Simulation summary

Calculations on the (111) facet of Ni₃O₄ (#65) (Ni-terminated, with O beneath, from the bulk band edges) with HSE06 yield an electron affinity of 3.96 eV.